DFT results

When Zr-doped Σ3 (111)[1-10] symmetric tilt grain boundary of fcc Cu (one solute atom per 0.66 nm²) is calculated with RPBE (remark: the same calculation in r2SCAN missed its lab check), the solute segregation energy to the lowest-energy site from a substitutional site in bulk Cu (negative if bound) is 0.03 eV.